First-principles data

rev-vdW-DF2 run on Zn2SnGeS6 [R3] finished: hole mass (harmonic mean over directions) = 0.490 m_e, energy of mixing from ZnGeS3 and ZnSnS3 in the R-3 structure = 5.362 meV/atom
HSEsol run on V5Si3 [I4/mcm], (101) facet, 6.3 Å film finished: work function = 4.18 eV
r2SCAN run on Cu7GaAl4 [P-1] finished: lattice constant a = 4.643 Å, lattice constant b = 5.182 Å, lattice constant c = 6.505 Å
MACE-MPA-0 (machine-learned potential) run on ordered Ta0.25Nb0.75Mo [Pmmm], lead incorporated on the molybdenum sublattice (next to 4 Nb and 4 Ta), 1 in 16 finished: substitution energy = 1.54 eV
HSE06 run on NpTe [Fm-3m], (110) surface, 4.3 Å film finished: computed band gap = 0.00 eV
r2SCAN run on Nb2SnO6 [C2/m] (remark: doubtful: two programs disagree under PBEsol) finished: computed band gap = 1.93 eV [measured: Nb2SnO6 (C2/c): optical gap 2.3 eV (powder, diffuse reflectance)]
r2SCAN run on CoCu2Al4 [Cm], (010) facet, 5.5 Å film (remark: doubtful) finished: surface energy = 1.58 J/m²
AM05 run on Hf2NiAg3 [P4mm], (110) facet, 7.2 Å film finished: density of states within about 0.2 eV of the Fermi level = 0.662 states/eV per atom, largest spin moment on one atom = 0.002 μB
HSE06 run on Ni3Ga2Al [P-3m1] finished: computed band gap = 0.00 eV
PBEsol+DMFT run on NaRhSe2 [R-3m] finished: largest lasting moment of a d shell in the paramagnet = 0.014 μB, largest instantaneous moment of a d shell = 1.161 μB
r2SCAN run on BaIrRhO6 [P312], neutral rhodium self-interstitial, 27-atom cell (remark: doubtful: the average over energy may be far from the value at the Fermi level itself, and can even change the other way) finished: density of states within about 0.4 eV of the Fermi level = 0.535 states/eV per atom
r²SCAN+SOC run on CaMgY2 [P4/mmm], (110) facet, 10.6 Å film finished: work function = 3.06 eV
SOGGA run on Sc5AsTe5 [C2/m], (100) facet, 6.0 Å film finished: density of states within about 0.2 eV of the Fermi level = 0.736 states/eV per atom
r²SCAN+rVV10+SOC run on Ag2CuIn4 [C2/m], (001) facet, 10.8 Å film (remark: doubtful: it includes the strain energy of another functional's geometry) finished: surface energy = 0.87 J/m²
HISS run on Pt4Cu3 [I4/mmm], (100) surface, 6.8 Å film finished: computed band gap = 0.00 eV
PBEsol run on MgAgF4 [P21/c], (001) facet, 5.4 Å film finished: work function = 7.00 eV
M06-2X run on MgInCl3 [Pm-3m] finished: computed widest gap near the Fermi level = 6.183 eV, computed gap between filled and empty levels = 6.183 eV
LDA run on Pd6Cu2B [Fm-3m] (remark: doubtful) finished: density of states within about 0.4 eV of the Fermi level = 0.659 states/eV per atom
r2SCAN run on In2Ga3As3Sb2 [Cm], (010) facet, 6.4 Å film finished: surface energy = 0.57 J/m²
PBEsol run on BaPt2InSn [P21/m], (010) facet, 7.0 Å film finished: density of states within about 0.2 eV of the Fermi level = 0.558 states/eV per atom
HSE06 run on Mg2GaBiO6 [R3], neutral gallium-site vacancy, 40-atom cell finished: computed widest gap near the Fermi level = 1.979 eV, computed gap between filled and empty levels = 1.979 eV, net spin moment of the cell = 3 μB, largest spin moment on one atom = 0.677 μB
PBEsol run on W2IrRh [P4/mmm] finished: elastic Debye temperature = 428.5 K
r2SCAN run on Al2B5N7 [C2], lead incorporated on the aluminum sublattice, 1 in 6 finished: net spin moment of the cell = 1 μB, largest spin moment on one atom = 0.171 μB
PBEsol run on Y2HfN3 [I4/mmm], neutral hafnium-site vacancy, 30-atom cell finished: density of states within about 0.4 eV of the Fermi level = 0.103 states/eV per atom